Q: What does PBE0 give for La$_{2}$Si$_{3}$O$_{9}$ (P6$_{3}$/m, hexagonal)?
A: The ΔH$_{f}$ is -3.3 eV/atom.

Task: estimate the r2SCAN+rVV10 result for the (001) surface of gamma-TiAl (P4/mmm).
Answer: surface energy 2.5 J m⁻²

Task: estimate the r²SCAN result for In$_{9}$As$_{8}$N (P1, triclinic).
Answer: ΔH$_{f}$ -0.3 eV/atom

Task: estimate the HSE result for Tl$_{2}$GeO$_{3}$ (Cmc2$_{1}$, orthorhombic).
Answer: calculated minimum direct energy gap 3.57 eV

Task: estimate the HSE result for Ag$_{2}$MgSiSe$_{3}$S (Cm, monoclinic).
Answer: calculated E$_{gap}$ 1.9 eV

Task: estimate the r²SCAN result for NiRh$_{3}$Cd$_{2}$ (R$\bar{3}$m, rhombohedral).
Answer: ΔH$_{f}$ 0.0 eV/atom

Task: estimate the r²SCAN result for La$_{2}$IrGa (P2$_{1}$/m, monoclinic).
Answer: rigidity modulus 19 GPa and Young's modulus (Y) 51 GPa

Q: What does HSE give for In4Si2O8(OH)F3 (Pc)?
A: The calculated E$_{gap}$ is 4.5 eV.